## TiNiZnO<sub>4</sub> (Imma, No. 74), 300 K
r²SCAN+U results
κ<sub>lat</sub>: 12 W/mK
k<sub>L</sub> (no isotope scattering): 12 W/mK
lattice thermal conductivity at a grain size of 100 nm: 6.5 W/mK
lattice contribution to the thermal diffusivity: 3.9 mm²/s
ρc_v: 3.00 MJ/(m³ K)
heat-capacity-weighted anharmonic linewidth (% of frequency): 3.6

## Zn<sub>2</sub>P<sub>2</sub>S<sub>7</sub> (C2, No. 5)
DFT-r2SCAN results
remark: without LO-TO splitting
highest-frequency Γ mode without LO–TO splitting: 602 cm⁻¹

## thallium pyrovanadate (Tl<sub>4</sub>V<sub>2</sub>O<sub>7</sub>) (P-3m1, No. 164)
DFT-r2SCAN results
first-neighbor distance r(V–O): 1.69 Å
first-neighbor distance r(Tl–O): 2.47 Å

## CrLaOS<sub>2</sub> (Pnma, No. 62), 600 K
DFT-r2SCAN results
median v<sub>g</sub> of heat-carrying phonons along the κ<sub>max</sub> direction: 1.9 km/s
median lifetime of heat-carrying phonons along the direction of highest thermal conductivity: 3.3 ps

## AuBrF6 (P21)
r²SCAN and r²SCAN+rVV10 results
remark: signs depend on the cell's orientation
linear electrooptic coefficient r12 (electronic only): 1.64 pm/V
linear electrooptic coefficient r32 (electronic only): 1.16 pm/V
linear electrooptic coefficient r43 (electronic only): 0.82 pm/V
linear electrooptic coefficient r63 (electronic only): -0.69 pm/V
linear electrooptic coefficient r61 (electronic only): 1.07 pm/V
linear electrooptic coefficient r22 (electronic only): 1.03 pm/V

## Nb<sub>4</sub>Ag<sub>2</sub>O<sub>11</sub> (R3c, No. 161)
DFT-r2SCAN results
high-frequency dielectric constant: 6.09
ionic dielectric constant: 58.4
optical refractive index: 2.47
optical birefringence: 0.023
sub-gap reflectivity R: 0.179
electronic contribution to the polarizability: 31.1 Å³ per formula unit

## ScMgYS<sub>4</sub> (Imma, No. 74), holes
HSE06+SOC results
Seebeck coefficient (1e+18 cm⁻³ doping, 300 K): 557 μV/K
Seebeck coefficient (1e+19 cm⁻³ doping, 300 K): 362 μV/K
Seebeck coefficient (1e+20 cm⁻³ doping, 300 K): 187 μV/K
Seebeck coefficient (1e+21 cm⁻³ doping, 300 K): 75 μV/K

## CuIn3Se5 (P1)
r²SCAN+rVV10 and r²SCAN results
Fröhlich coupling constant α for electrons: 0.253
conduction-band polaron binding energy: 5.8 meV
electron polaron effective mass: 0.10 mₑ
Fröhlich polaron coupling constant for holes: 0.635
polaron binding energy for holes: 15 meV
mean longitudinal optical phonon energy: 23 meV

## CsAlMo2O8 (P-3m1), electrons
r²SCAN+SOC results
remark: The electrons are so heavy that they may hop rather than move in bands, which the calculation assumes
Seebeck coefficient (1e+18 cm⁻³ doping, 300 K): -747 μV/K
Seebeck coefficient (1e+19 cm⁻³ doping, 300 K): -549 μV/K
Seebeck coefficient (1e+20 cm⁻³ doping, 300 K): -352 μV/K
Seebeck coefficient (1e+21 cm⁻³ doping, 300 K): -169 μV/K

## Ta<sub>6</sub>Sr<sub>3</sub>Si<sub>4</sub>O<sub>26</sub> (P-62m, No. 189)
DFT-r2SCAN results
calculated band gap E<sub>g</sub>: 3.7 eV

## Ba<sub>3</sub>BPS<sub>7</sub> (Pnma, No. 62), 300 K
r²SCAN+rVV10 results
force from third-order IFCs as % of that from second-order IFCs at classical thermal displacements: 17
four-phonon share of heat-carrying phonon scattering in per cent: 13
coherences' conductivity κ<sub>C</sub> as a percentage of total lattice thermal conductivity: 28

## TiIn<sub>3</sub>Y<sub>3</sub>S<sub>8</sub> (R-3m, No. 166)
r²SCAN+rVV10 results
remark: without LO-TO splitting
highest-frequency Γ mode without LO–TO splitting: 293 cm⁻¹